According to r2SCANh, NiHfW<sub>3</sub>O<sub>12</sub> (R-3) (remark: the magnetic order is undecided) has a largest local moment of 1.73 Bohr magnetons, a saturation magnetisation μ_0M_s of 0.07 T and an energy of the lowest non-ferromagnetic order relative to the ferromagnetic state of 0.0 meV per magnetic atom.

According to r²SCAN, the (110) face of Sr<sub>2</sub>CaAlO<sub>4</sub>F (Ima2) has a surface energy per unit area of 1.00 J/m^2.

At the r²SCAN level, L10 PdAu (P4/mmm) shows a theoretical density of 15.59 g/cm3, an energy relative to competing phases of 16 meV atom⁻¹, a cohesive energy (E<sub>coh</sub>) of 3.86 eV/atom and a N(E<sub>F</sub>) of 0.48 per eV per atom.

At the r²SCAN level, Sr<sub>10</sub>O(AsO<sub>4</sub>)<sub>6</sub> (P-6) shows an atomic volume of 15.9 Å³/atom.